DFT results

Within HSE, C11H10N2O [Cc] is found to have a calculated band gap of 4.6 eV.
Within r²SCAN, K2Zn3(SeO3)4 [C2/c] is found to have a nearest neighbours (Se–O) of 1.69 Å, a nearest neighbours (Zn–O) of 1.95 Å and a nearest neighbours (K–O) of 2.70 Å.
Sc<sub>4</sub>Pd<sub>15</sub>Sn [P4/mmm] was studied in r²SCAN, where its reflectance (450 nm) equals 69 %, its reflectance (550 nm) equals 58 %, its reflectance (633 nm) equals 52 % and its reflectance (650 nm) equals 51 %.
Within r²SCAN, Mg<sub>2</sub>PtGa<sub>2</sub> [C2/m] is found to have a volume of 18 Å³ per atom.